A free-standing 0.6 nm diameter [110] nanowire of W (space group Im-3m) (8 atoms per repeat, 300 K, current along the wire) was studied in RPBE on rescaled r2SCAN geometries (remark: not checked against measurements), where its conductance in the ballistic limit equals 3.83 G₀, its area-specific ballistic conductance G_bal/A equals 1.03 ×10¹⁵ S/m², its (G_bal/A)/(G_bal/A)_bulk equals 1.25, its (σ/τ)/(σ/τ)_bulk at equal constant τ equals 0.379 and its ratio of majority-spin to total ballistic conductance equals 60 %.
The Si-vacancy pair (Si_Ge–V_Ge) in tetragonal germanium dioxide (most favourable atomic arrangement for each defect charge) was studied in HSE06 (remark: the supercell may bias an open shell's anisotropy; not checked against measurements), where its hydrostatic strain-induced shift in formation energy for charge state q = -2 at ΔV/V = -1.5%, with EF at the valence band maximum equals 51 meV, its hydrostatic strain-induced shift in formation energy for charge state q = -2 at ΔV/V = +1.5%, with EF at the valence band maximum equals -72 meV, its strain-induced shift in formation energy under -2% in-plane biaxial strain on (001), q = -2, EF = E_VBM equals 266 meV, its strain-induced shift in formation energy under +2% in-plane biaxial strain on (001), q = -2, EF = E_VBM equals -357 meV, its formation enthalpy change of the defect in charge state -2 with uniaxial loading along [100] to -1% strain, preferred orientation, Fermi energy at the valence-band edge equals 32 meV and its formation enthalpy change of the defect in charge state -2 with uniaxial loading along [100] to +1% strain, preferred orientation, Fermi energy at the valence-band edge equals -54 meV.
lone vanadium atom on a free-standing one-layer 1H-WS2 membrane with one missing S atom in the top face was studied in HSE06+rVV10 on r2SCAN+rVV10 geometries (remark: not checked against measurements; from below, a trap on the path costs more to leave), where its out-of-plane diffusion barrier across the sheet from the top side, from the landing site equals 4.69 eV and its penetration barrier from below, relative to the landing site equals 3.03 eV.
Within PBEsol, tetragonal (P42/nmc) ZrO2 with Si on 6.25% of the cation sites, with the dopants filling adjacent cation planes in turn, normal to the polar phase's c axis (stress-free, Zr30Si2O64 cell) (remark: not checked against measurements) is found to have a smallest pseudocubic lattice constant of 5.047 Å, an intermediate pseudocubic lattice constant of 5.062 Å and a longest pseudocubic lattice parameter of 5.159 Å.
wurtzite Ga0.75Sc0.25N with O on 12.5% of the anion sites and compensating vacancies on 4.17% of the cation sites (stress-free, one quasi-random Ga34Sc12N42O6 cell) was studied in HSE06 (remark: the same calculation in r2SCAN+rVV10 missed its lab check), where its ε∞ (E ⊥ c) equals 4.99 and its high-frequency dielectric constant parallel to the c axis equals 5.02.
Within r2SCAN, a Ga atom (bonded to 4 O; 3.20 Å from the defect) at an O vacancy (charge 0; the missing O was bonded to 1 In, 2 Ga and 1 Zn; nearest metals Ga at 1.7 Å, Ga at 1.7 Å, Zn at 1.8 Å, In at 2.7 Å and Ga at 3.2 Å) in amorphous InGaZnO_x (In/Ga/Zn molar ratio 1/3/6) (remark: not checked against measurements; a learned potential made the glass; with the core hole its sign may differ) is found to have an initial-state ΔBE(Ga 1s) vs. the Ga mean in the defect-free film of 0.29 eV and a ΔEB(Ga 1s, initial state) with respect to the same site in the defect-free cell of -0.03 eV.
Mo((CH3)3CN)2(N(CH3)2)2(NH2) adsorbed on Mo/N-terminated β-Mo2N(001) was studied in rev-vdW-DF2, where its d_min(Mo_ads-Mo_surf) equals 2.77 Å, its shortest H-Mo distance (adsorbate H, surface Mo) equals 2.12 Å, its shortest N-Mo distance (adsorbate N, surface Mo) equals 2.00 Å, its shortest C-Mo distance (adsorbate C, surface Mo) equals 2.69 Å, its carbon–carbon bond length in the adsorbate equals 1.54 Å and its largest Mo-N bond length inside the adsorbate equals 2.57 Å.
Within B2GP-PLYP-D3(BJ)//ωB97X-D3(BJ), the gas-phase dissociative electron attachment e⁻ + AsCl2(OEt) → AsCl2 + OEt⁻ (remark: not checked against measurements) is found to have a 0 K thermochemical limit for the reaction of 1.62 eV.
Within rev-vdW-DF2, the band of the Si-O stretch of OH bonded to Si (mixed with the bend of OH bonded to Si; motion of the slab's own bonds; the higher in wavenumber of 2 such; one mode per cell) at the reacting site after the step O-H* + HfCl4 → O-HfCl3* + HCl on amorphous SiO2 with 4.1 OH/nm² (1.5 nm² per periodic cell) (remark: such values missed their lab check in r2SCAN+rVV10; one small patch, and a learned potential made the glass; the product may have lower forms) is found to have a harm. freq. of 1046 1/cm.
the gas-phase dissociative ionization e⁻ + MoF4Cl2 → MoF3Cl2 + F⁺ + 2 e⁻ was studied in ωB97M-V//ωB97X-D3(BJ) (remark: not checked against measurements), where its 0 K thermochemical limit for the reaction equals 20.43 eV.
Within ωB97M-V//ωB97X-D3(BJ), gaseous AlCl2(OPh) (name: dichloro(phenoxo)aluminium) is found to have a C 2p AO contribution to the ionized MO (vertical ionization) of 81 %, an O 2p AO contribution to the ionized MO (vertical ionization) of 15 % and an RMS radius of the vertically ionized orbital of 2.0 Å.
Within r2SCAN+rVV10, HF on β-Si3N4(0001) with surface coverages of 6.0 NH2/nm² and 6.0 NH/nm² (adsorbed without dissociation, 0.67/nm²) is found to have a shortest H···N hydrogen-bond distance (adsorbate F-H donor) of 1.47 Å and a maximum adsorption-induced F–H bond length change of 0.103 Å.
alpha-alumina (space group R-3c) was studied in r2SCAN+rVV10//rev-vdW-DF2 (remark: not checked against measurements), where its formation free energy at 200 °C including harmonic vibrational contributions, with solid Al and O2 gas at 1 bar as reference states equals -3.043 eV atom⁻¹, its formation free energy at 300 °C including harmonic vibrational contributions, with solid Al and O2 gas at 1 bar as reference states equals -2.980 eV atom⁻¹ and its formation free energy at 400 °C including harmonic vibrational contributions, with solid Al and O2 gas at 1 bar as reference states equals -2.916 eV atom⁻¹.
Within HSE06 on r2SCAN+rVV10 geometries, layered hexagonal GaN alloyed with Ca and Nb (4.17% and 2.08% of the cation sublattice, respectively), flat layers imposed (σ = 0, single SQS configuration, Ga45Ca2NbN48) (remark: this method missed its lab check) is found to have a calculated band-gap energy (counting any defect levels) of 2.62 eV.
the gas-phase ion-pair formation e⁻ + ZrEtCl3 → ZrEtCl2⁺ + Cl⁻ + e⁻ was studied in ωB97M-V//ωB97X-D3(BJ) (remark: not checked against measurements), where its 0 K thermochemical limit for the reaction equals 8.26 eV.
the gas-phase reaction Si3H8 → SiH2(SiH3) + SiH3 was studied in a collision-limit estimate on PBE0-D3(BJ) (remark: not checked against measurements), where its log10(k∞,max/s⁻¹) at 200 °C equals -15.0, its log10(k∞,max/s⁻¹) at 300 °C equals -9.1 and its log10(k∞,max/s⁻¹) at 400 °C equals -5.0.